First-principles data

At the PBE0-D3(BJ)//ωB97X-D3(BJ) level, the protonolysis reaction GeCl2I2(g) + HI(g) → GeClI3(g) + HCl(g) (remark: the same calculation in ωB97M-V missed its lab check on activation energies) shows an activation enthalpy ΔH‡ at 298 K for the singlet pathway from isolated reactants of 111.9 kJ/mol. At the ωB97M-V//ωB97X-D3(BJ) level, the gas-phase protolysis Ti(CH3)Cl3 + (CH3)3CNH2 → Ti((CH3)3CNH)Cl3 + CH4 (remark: this method missed its lab check on activation energies) shows an activation enthalpy ΔH‡ at 298 K for the singlet pathway from isolated reactants of 70.8 kJ/mol. According to ωB97M-V//ωB97X-D3(BJ), the protonolysis reaction SiH(OCH3)3(g) + H2(g) → SiH2(OCH3)2(g) + CH3OH(g) (remark: this method missed its lab check on activation energies) has an activation enthalpy ΔH‡ at 298 K for the singlet pathway from isolated reactants of 216.2 kJ/mol. According to ωB97M-V//ωB97X-D3(BJ), the protonolysis reaction MoCl4(g) + CH3SH(g) → Mo(CH3S)Cl3(g) + HCl(g) (remark: this method missed its lab check on activation energies) has a 298 K activation enthalpy for the triplet channel measured from the separated-reactant asymptote of 25.9 kJ/mol. According to PBE0-D3(BJ)//ωB97X-D3(BJ), the gas-phase silylation NiCp(NO) + SiH4 → Ni(SiH3)(NO) + CpH (remark: not checked against measurements; the saddle lies below the separated products; spin-contaminated) has an activation enthalpy ΔH‡ at 298 K for the singlet pathway from isolated reactants of 149.3 kJ/mol. According to PW6B95-D3(BJ)//ωB97X-D3(BJ), the protonolysis reaction In(CH3)2(OH)(g) + H2O(g) → In(CH3)(OH)2(g) + CH4(g) (remark: the same calculation in ωB97M-V missed its lab check on activation energies) has an activation enthalpy ΔH‡ at 298 K for the singlet pathway from isolated reactants of 60.7 kJ/mol. According to r2SCAN-D4//ωB97X-D3(BJ), the gas-phase ligand exchange TiH3F + SiH4 → TiH4 + SiH3F (remark: not checked against measurements; the saddle lies below the separated products) has an activation enthalpy ΔH‡ at 298 K for the singlet pathway from isolated reactants of 91.8 kJ/mol. At the PBE0-D3(BJ)//ωB97X-D3(BJ) level, the gas-phase abstraction by H from Cu(N,N'-dimethylacetamidinate), giving Cu(CH3NC(CH3)NCH2) + H2 (Me-amd: N,N'-dimethylacetamidinate) (remark: the same calculation in ωB97M-V missed its lab check on activation energies) shows an activation enthalpy at 298 K relative to the separated reactants on the doublet surface of -91.5 kJ/mol. According to r2SCAN-D4//ωB97X-D3(BJ), the protonolysis reaction GeCl2(OCH3)2(g) + CH3OH(g) → GeCl(OCH3)3(g) + HCl(g) (remark: the same calculation in ωB97M-V missed its lab check on activation energies) has an activation enthalpy ΔH‡ at 298 K for the singlet pathway from isolated reactants of 40.6 kJ/mol. At the ωB97M-V//ωB97X-D3(BJ) (ωB97X-V for some structures) level, the gas-phase protolysis Ni(dmap)2 + CH3OH → Ni(CH3O)(dmap) + Hdmap (Hdmap: 1-dimethylamino-2-propanol, dmap: 1-dimethylamino-2-propoxide) (remark: this method missed its lab check on activation energies; the saddle lies below the separated products; spin-contaminated) shows an activation enthalpy ΔH‡ at 298 K for the singlet pathway from isolated reactants of 14.8 kJ/mol. According to ωB97M-V//ωB97X-D3(BJ), the gas-phase silylation MoH2(EtCp)2 + SiH4 → MoH2(EtCp)(SiH3) + EtCpH (EtCpH: 1-ethylcyclopentadiene) (remark: not checked against measurements; the saddle lies below the separated products; part of the path wasn't followed, so the barrier may be higher) has an activation enthalpy ΔH‡ at 298 K for the singlet pathway from isolated reactants of 174.0 kJ/mol. According to PBE0-D3(BJ)//ωB97X-D3(BJ), the gas-phase protolysis Ru(CH2CHCH2)2(cod) + CH3OH → Ru(CH2CHCH2)(CH3O)(cod) + CH3CHCH2 (cod: 1,5-cyclooctadiene) (remark: the same calculation in ωB97M-V missed its lab check on activation energies) has an activation enthalpy ΔH‡ at 298 K for the singlet pathway from isolated reactants of 79.3 kJ/mol. At the r2SCAN-D4//ωB97X-D3(BJ) level, the protonolysis reaction Hf(CH3O)4(g) + PH3(g) → Hf(CH3O)3(PH2)(g) + CH3OH(g) (remark: the same calculation in ωB97M-V missed its lab check on activation energies; the saddle lies below the separated products) shows an activation enthalpy ΔH‡ at 298 K for the singlet pathway from isolated reactants of 85.1 kJ/mol. At the ωB97M-V//ωB97X-D3(BJ) level, the protonolysis reaction SiClF(CH3)2(g) + HF(g) → SiClF2CH3(g) + CH4(g) (remark: this method missed its lab check on activation energies) shows an activation enthalpy ΔH‡ at 298 K for the singlet pathway from isolated reactants of 136.6 kJ/mol. At the r2SCAN-D4//ωB97X-D3(BJ) level, the protonolysis channel of the gas-phase IrCl3 + HN(CH3)2 reaction leading to Ir(N(CH3)2)Cl2 + HCl (remark: the same calculation in ωB97M-V missed its lab check on activation energies; strong spin-orbit coupling is left out) shows an activation enthalpy ΔH‡ at 298 K for the singlet pathway from isolated reactants of 4.8 kJ/mol. According to PBE0-D3(BJ)//ωB97X-D3(BJ), the gas-phase protolysis MoO2BrI + HI → MoO2I2 + HBr (remark: the same calculation in ωB97M-V missed its lab check on activation energies) has an activation enthalpy ΔH‡ at 298 K for the singlet pathway from isolated reactants of 41.0 kJ/mol. According to PW6B95-D3(BJ)//ωB97X-D3(BJ), the gas-phase ligand exchange RuH(O)F3 + BH3 → RuH2(O)F2 + BH2F (remark: not checked against measurements; a species has a lower, rearranged form) has an activation enthalpy ΔH‡ at 298 K for the singlet pathway from isolated reactants of -13.6 kJ/mol. According to PBE0-D3(BJ)//ωB97X-D3(BJ), the gas-phase insertion Ti(CH3)2Cp2 + SiCl2 → Ti(SiCl2CH3)(CH3)Cp2 (remark: the same calculation in ωB97M-V missed its lab check on activation energies) has an activation enthalpy ΔH‡ at 298 K for the singlet pathway from isolated reactants of -19.4 kJ/mol. According to r2SCAN-D4//ωB97X-D3(BJ), the protonolysis channel of the gas-phase TaF5 + CH3C(O)OH reaction leading to Ta(CH3C(O)O)F4 + HF (remark: the same calculation in ωB97M-V missed its lab check on activation energies; the saddle lies below the separated products) has an activation enthalpy ΔH‡ at 298 K for the singlet pathway from isolated reactants of -25.2 kJ/mol. At the r2SCAN-D4//ωB97X-D3(BJ) level, the gas-phase protolysis MoF5 + HCOOH → Mo(HCOO)F4 + HF (remark: the same calculation in ωB97M-V missed its lab check on activation energies; a lower saddle may exist) shows an activation enthalpy at 298 K relative to the separated reactants on the doublet surface of -12.2 kJ/mol. According to ωB97M-V//ωB97X-D3(BJ) (ωB97X-V for some structures), the formation of Mo(N(CH3)2)3(SiH3) and SiH3N(CH3)2 from Mo(N(CH3)2)4 and Si2H6 in the gas phase (remark: not checked against measurements) has a 298 K activation enthalpy for the triplet channel measured from the separated-reactant asymptote of 100.2 kJ/mol. According to r2SCAN-D4//PBE0-D3(BJ), the gas-phase reaction SbH2Et → SbH3 + C2H4 (remark: not checked against measurements) has a ΔH^‡(298 K), single step of 221.1 kJ/mol. According to ωB97M-V//ωB97X-D3(BJ), the abstraction reaction RhH(CO)4 + O → Rh(CO)4 + OH in the gas phase (remark: this method missed its lab check on activation energies; a lower saddle may exist) has a 298 K activation enthalpy for the triplet channel measured from the separated-reactant asymptote of -6.5 kJ/mol. According to CCSD(T)//ωB97X-D3(BJ), the gas-phase protolysis TaBr3F2 + HF → TaBr2F3 + HBr (remark: the same calculation in ωB97M-V missed its lab check on activation energies; its basis overbinds saddles with such heavy atoms, so the barrier is probably too low) has an activation enthalpy ΔH‡ at 298 K for the singlet pathway from isolated reactants of -6.6 kJ/mol. At the PBE0-D3(BJ)//ωB97X-D3(BJ) level, the gas-phase abstraction SiH(N(CH3)2)3 + CH3 → SiH(N(CH2)(CH3))(N(CH3)2)2 + CH4 (remark: the same calculation in ωB97M-V missed its lab check on activation energies) shows an activation enthalpy at 298 K relative to the separated reactants on the doublet surface of 16.0 kJ/mol. At the PBE0-D3(BJ)//ωB97X-D3(BJ) level, the gas-phase ligand exchange Ta(CH3)3Cl2 + SiCl(CH3)3 → Ta(CH3)2Cl3 + Si(CH3)4 (remark: not checked against measurements) shows an activation enthalpy ΔH‡ at 298 K for the singlet pathway from isolated reactants of 159.5 kJ/mol. According to PBE0-D3(BJ)//ωB97X-D3(BJ), the protonolysis reaction Ti(CH3)Cl3(g) + H2O2(g) → Ti(CH3)(OOH)Cl2(g) + HCl(g) (remark: the same calculation in ωB97M-V missed its lab check on activation energies) has an activation enthalpy ΔH‡ at 298 K for the singlet pathway from isolated reactants of 19.0 kJ/mol. According to PBE0-D3(BJ)//ωB97X-D3(BJ), the gas-phase protolysis TaH3Cp2 + CH3OH → TaH2(CH3O)Cp2 + H2 (remark: the same calculation in ωB97M-V missed its lab check on activation energies) has an activation enthalpy ΔH‡ at 298 K for the singlet pathway from isolated reactants of 124.9 kJ/mol. According to PW6B95-D3(BJ)//ωB97X-D3(BJ), the homogeneous gas reaction in which IrCl3 oxidatively adds CH3CH2I to afford Ir(C2H5)Cl3I (remark: the same calculation in ωB97M-V missed its lab check on activation energies; part of the path wasn't followed, so the barrier may be higher; strong spin-orbit coupling is left out; backside and radical paths weren't searched) has an activation enthalpy ΔH‡ at 298 K for the singlet pathway from isolated reactants of -26.6 kJ/mol. According to ωB97M-V//ωB97X-D3(BJ), the gas-phase protolysis Ga(C2H5)(CH3O)2 + CH3OH → Ga(CH3O)3 + C2H6 (remark: this method missed its lab check on activation energies) has an activation enthalpy ΔH‡ at 298 K for the singlet pathway from isolated reactants of 63.4 kJ/mol. At the PBE0-D3(BJ)//ωB97X-D3(BJ) level, the homogeneous gas reaction in which VOCl3 and SiH2Cl2 swap ligands to yield VH(O)Cl2 and SiHCl3 (remark: not checked against measurements) shows an activation enthalpy ΔH‡ at 298 K for the singlet pathway from isolated reactants of 85.5 kJ/mol. According to PW6B95-D3(BJ)//ωB97X-D3(BJ), the gas-phase reaction MoCp2 + SiH3NHSiH3 → MoH(N(SiH3)2)Cp2 (second reactant: a molecular model of an imide bridge; surface modeled: silicon nitride) (remark: not checked against measurements) has a 298 K activation enthalpy for the triplet channel measured from the separated-reactant asymptote of 115.5 kJ/mol.